Computed values

Q: What does DFT-PBEsol give for Sr8Ir4CoPt3 (No. 160)?
A: The formation enthalpy is -0.3 eV/atom.

Q: What does BEEF-vdW give for the neutral Ni(Ru) defect in WRuNi2 (No. 123) (32-atom supercell)?
A: The DOS near E_F (about ±0.4 eV) is 0.829 states/eV per atom.